Calculated properties

MoS2/PtS2 vdW heterojunction by r²SCAN+rVV10 with HSE06 band edges (remark: this method failed a lab check: barrier for holes) => VBO (PtS2 relative to MoS2) -0.645 eV
SrF2(110) on top of CsPbCl3(110) by r²SCAN+rVV10 => W_sep 0.409 J/m^2, closest atomic contact across the interface 2.67 Å, interface dipole barrier -1.47 eV
cubic TaN(100) contact on hexagonal BN(0001) by r²SCAN+rVV10 with HSE06 band edges (remark: this method failed a lab check: a barrier's change between two metals on one substrate) => Φ_Bn 1.11 eV, Φ_Bp 4.41 eV
Fd-3m Si(100) on Pm-3m SrTiO3(100) by r²SCAN+rVV10 => W_sep 2.19 J/m^2, closest atomic contact across the interface 1.77 Å, interface dipole barrier 1.00 eV